Computed values

Compound & Space group & Case & Method & Isomer shift against CaSnO3 or SnO2 (Sn) [mm/s] & Quadrupole splitting (Sn) [mm/s] & Field gradient Vzz (Sn) [×10²¹ V/m²] & Field gradient's asymmetry (Sn) \\
\hline
K2Tl2SnBr6 & C2/m & 119Sn Mössbauer spectrum & r²SCAN+rVV10 & 4.21 & -0.05 & 0.62 & 0.39 \\
NdRhSn intermetallic & P-62m, no. 189 & Sn-119 Moessbauer spectrometry & DFT-r2SCAN & 1.74 & 0.75 & -8.16 & 0.84 \\
silver bismuth tin sulfide AgBi$_{2}$SnS$_{5}$ & Cmc2$_{1}$, no. 36 & Sn-119 Moessbauer spectrometry & r²SCAN+rVV10 & 2.49 & 0.08 & -0.86 & 0.61 \\
C$_{2}$SnTeZr$_{4}$ & P-6m2, no. 187 & Sn-119 Moessbauer spectrometry & DFT-r2SCAN & 2.10 & 2.64 & -31.9 & 0.00 \\
rubidium uranium tin telluride Rb$_{2}$U$_{2}$SnTe$_{6}$ & C2/m, no. 12 & Sn-119 Moessbauer spectrometry & r²SCAN+rVV10 & 3.68 & 0.27 & -3.21 & 0.14 \\
BaPdSn intermetallic & P2$_{1}$/c, no. 14 & Sn-119 Moessbauer spectrometry & DFT-r2SCAN & 1.94 & -1.37 & 15.0 & 0.79 \\
Pd$_{4}$Pt$_{5}$Sn$_{4}$ intermetallic & I4/m, no. 87 & Sn-119 Moessbauer spectrometry & DFT-r2SCAN & 1.47 & 0.84 & -8.91 & 0.92 \\
cobalt tin oxide CoSn$_{2}$O$_{5}$ & Cmcm, no. 63 & Sn-119 Moessbauer spectrometry & DFT-r2SCAN & 0.19 & 0.41 & -4.85 & 0.28 \\